Calculated properties

Task: estimate the PBE0-D3(BJ)//ωB97X-D3(BJ) result for gaseous Zr(NEtMe)4 (name: tetrakis(ethylmethylamido)zirconium (TEMAZ)) (remark: not checked against measurements).
Answer: vertical ionization energy 6.90 eV and adiabatic IP 6.49 eV

Q: What does B2GP-PLYP-D3(BJ)//ωB97X-D3(BJ) give for gaseous MoH(CO)5 (name: pentacarbonylhydridomolybdenum) (remark: not checked against measurements)?
A: The vertical ionization energy is 8.34 eV, the adiabatic IP is 7.28 eV, the EA_vert is 2.82 eV, the EA_adiab is 3.35 eV and the vertical detachment energy of the anion is 3.72 eV.

Q: What does B2GP-PLYP-D3(BJ)//ωB97X-D3(BJ) give for gaseous Ga(NEtMe)2 (name: bis(ethylmethylamido)gallium) (remark: not checked against measurements)?
A: The vertical ionization energy is 6.86 eV, the adiabatic IP is 5.77 eV, the EA_vert is 0.94 eV, the EA_adiab is 1.60 eV and the vertical detachment energy of the anion is 1.94 eV.

Q: What does PBE0-D3(BJ)//ωB97X-D3(BJ) give for gaseous Mg(SiH3)2 (name: bis(silyl)magnesium) (remark: not checked against measurements)?
A: The vertical ionization energy is 8.30 eV, the adiabatic IP is 7.81 eV, the EA_vert is 0.22 eV, the EA_adiab is 0.89 eV and the vertical detachment energy of the anion is 1.46 eV.